Simulation summary

ordered Bi3SbSe3.5S2.5, nanosheet / PBEsol+D3(BJ) (remark: doubtful: it includes the strain energy of another functional's geometry) / mixing enthalpy ΔH_mix with respect to Bi3SbSe6 and Bi3SbS6 in the same 2D structure: 8.806 meV per atom